{"compound": "BeZn₆S₄Te₃", "space_group": "Cm, No. 8", "system": "neutral Te vacancy (next to 2 Be and 2 Zn), relative to the pure elements, supercell of 28 atoms", "method": "PET-MAD-S 1.6 (machine-learned potential)", "formation energy [eV]": 3.39}
{"compound": "BaHSI", "space_group": "P6₃mc, No. 186", "system": "neutral O in an interstitial position, relative to the pure elements, supercell of 32 atoms", "method": "HSE06", "formation energy [eV]": -0.90}
{"compound": "Ta₅NbRu₆", "space_group": "C2/m, No. 12", "system": "neutral Ta vacancy (site 1 of 3), relative to the pure elements, supercell of 24 atoms", "method": "r2SCAN", "formation energy [eV]": 3.34}
{"compound": "Ca₂PtPdSn₄", "space_group": "Amm2, No. 38", "system": "neutral Pt vacancy, relative to the pure elements, supercell of 32 atoms", "method": "LDA", "remark": "doubtful: it includes the strain energy of another functional's geometry", "formation energy [eV]": 2.05}
{"compound": "Ga₄PAsSb₂", "space_group": "R3m, No. 160", "system": "neutral As-on-Ga antisite (next to 3 P and 1 Sb), relative to the pure elements, supercell of 32 atoms", "method": "SevenNet-l3i5 (machine-learned potential)", "formation energy [eV]": 1.44}
{"compound": "BaMo₆Te₈", "space_group": "R3̄, No. 148", "system": "neutral Te vacancy (4-fold site), relative to the pure elements, supercell of 30 atoms", "method": "PET-OMAD-S (machine-learned potential)", "formation energy [eV]": 2.69}
{"compound": "Fe₄CoNi₁₁", "space_group": "C2/m, No. 12", "system": "neutral Fe vacancy (next to 1 Co and 11 Ni), relative to the pure elements, supercell of 48 atoms", "method": "PET-OMat-S (machine-learned potential)", "formation energy [eV]": 1.78}
{"compound": "HfNbTi3C5", "space_group": "R3m", "system": "neutral Ti-on-Nb antisite, 40-atom cell, from the pure elements", "method": "PBEsol", "formation energy [eV]": -0.55}
{"compound": "cotunnite-type CaH₂", "system": "neutral He in an interstitial position, 24-atom supercell, Ca-rich conditions", "method": "r2SCAN", "formation energy [eV]": 1.40}
{"compound": "Co3Ni", "space_group": "P63/mmc", "system": "neutral Co vacancy, 24-atom cell, Co-rich", "method": "PBEsol", "formation energy [eV]": 2.15}
{"compound": "Ir₃RhIn₄", "space_group": "I4/mmm, No. 139", "system": "neutral In-on-Ir antisite (14-fold site), relative to the pure elements, supercell of 32 atoms", "method": "PBEsol", "formation energy [eV]": 1.62}
{"compound": "Cs₂K₂HgAs₂", "space_group": "R3̄m, No. 166", "system": "neutral K vacancy, relative to the pure elements, supercell of 28 atoms", "method": "r2SCAN+D3(BJ)-ATM", "formation energy [eV]": 1.90}
{"compound": "TaC", "space_group": "P6₃/mmc, No. 194", "system": "neutral native C interstitial, 36-atom supercell, Ta-rich conditions", "method": "SevenNet-l3i5 (machine-learned potential)", "formation energy [eV]": 4.30}
{"compound": "Nb₂In", "space_group": "I4/mmm, No. 139", "system": "neutral In-on-Nb antisite, 27-atom supercell, Nb-rich conditions", "method": "HSE06", "remark": "doubtful: it includes the strain energy of another functional's geometry", "formation energy [eV]": 0.64}
{"compound": "Hf₂TaGe₆", "space_group": "C222, No. 21", "system": "neutral Hf vacancy, relative to the pure elements, supercell of 36 atoms", "method": "r2SCAN+SOC", "remark": "doubtful: it includes the strain energy of another functional's geometry", "formation energy [eV]": 3.65}
{"compound": "Au5Ag4Zn4", "space_group": "P-1", "system": "neutral Ag-on-Au antisite (next to 3 Ag, 4 Au and 5 Zn), 26-atom cell, from the pure elements", "method": "PBEsol", "formation energy [eV]": 0.21}
{"compound": "U₃As₄", "space_group": "I4̄3d, No. 220", "system": "neutral U vacancy, 28-atom supercell, As-rich conditions", "method": "PET-OMat-S (machine-learned potential)", "formation energy [eV]": 1.02}
{"compound": "Sr₂PtZn₇", "space_group": "P4̄m2, No. 115", "system": "neutral Pt-on-Zn antisite (site 1 of 5), relative to the pure elements, supercell of 30 atoms", "method": "HSE06", "remark": "doubtful: it includes the strain energy of another functional's geometry", "formation energy [eV]": -1.37}
{"compound": "La₂Rh₄InSn₃", "space_group": "P4̄m2, No. 115", "system": "neutral In-on-Sn antisite (5-fold site), relative to the pure elements, supercell of 30 atoms", "method": "HSE06", "remark": "doubtful: it includes the strain energy of another functional's geometry", "formation energy [eV]": 0.64}
{"compound": "Rb₂ThPbS₄", "space_group": "P2/m, No. 10", "system": "neutral S vacancy (next to 2 Pb, 3 Rb and 1 Th), relative to the pure elements, supercell of 32 atoms", "method": "HSE06", "remark": "doubtful: it includes the strain energy of another functional's geometry", "formation energy [eV]": 3.73}
{"compound": "Hf2Sn2S7Se", "space_group": "P3m1", "system": "neutral Hf vacancy (site 1 of 2), 36-atom cell, from the pure elements", "method": "rev-vdW-DF2", "formation energy [eV]": 7.22}
{"compound": "LaIr₂GaGe", "space_group": "P4/nmm, No. 129", "system": "neutral Ga-on-Ge antisite, relative to the pure elements, supercell of 30 atoms", "method": "r2SCAN", "formation energy [eV]": 0.14}
{"compound": "Cd₂Zn₅Te₇", "space_group": "R3m, No. 160", "system": "neutral Cd vacancy (site 1 of 2), relative to the pure elements, supercell of 42 atoms", "method": "r2SCAN", "formation energy [eV]": 2.42}
{"compound": "Sc₂In₃Ga₃N₈", "space_group": "Cm, No. 8", "system": "neutral N vacancy (site 8 of 8), relative to the pure elements, supercell of 32 atoms", "method": "MACE-MPA-0 (machine-learned potential)", "formation energy [eV]": 2.32}
{"compound": "MnAu5Cu2", "space_group": "Pbam", "system": "neutral Mn vacancy, 32-atom cell, from the pure elements", "method": "r2SCAN", "formation energy [eV]": 1.19}
{"compound": "Fe₂Co₅Ni₅", "space_group": "C2/m, No. 12", "system": "neutral H in an interstitial position, relative to the pure elements, supercell of 36 atoms", "method": "vdW-DF-cx", "remark": "doubtful: it includes the strain energy of another functional's geometry", "formation energy [eV]": -0.11}
{"compound": "InGa₃N₂As₂", "space_group": "P3m1, No. 156", "system": "neutral In vacancy, relative to the pure elements, supercell of 32 atoms", "method": "HSE06", "remark": "doubtful: it includes the strain energy of another functional's geometry", "formation energy [eV]": -0.68}
{"compound": "CrAl₈", "space_group": "I4/mmm, No. 139", "system": "neutral H in an interstitial position, 27-atom supercell, Cr-rich conditions", "method": "PBEsol", "formation energy [eV]": 0.67}
{"compound": "anti-ThCr2Si2-type La₂BiO₂", "system": "neutral Bi vacancy, relative to the pure elements, supercell of 25 atoms", "method": "HSE06", "remark": "doubtful: it includes the strain energy of another functional's geometry", "formation energy [eV]": 1.23}
{"compound": "Ga₃Al₄As₇", "space_group": "Imm2, No. 44", "system": "neutral Al vacancy (site 2 of 2), relative to the pure elements, supercell of 28 atoms", "method": "PBEsol", "remark": "doubtful", "formation energy [eV]": 3.71}
{"compound": "Hf₂InN", "space_group": "P6₃/mmc, No. 194", "system": "neutral native In interstitial, relative to the pure elements, supercell of 32 atoms", "method": "PBEsol", "formation energy [eV]": 5.20}
{"compound": "Ta₈Mo", "space_group": "I4/mmm, No. 139", "system": "neutral N in an interstitial position, relative to the pure elements, supercell of 27 atoms", "method": "PBEsol", "remark": "doubtful", "formation energy [eV]": -2.62}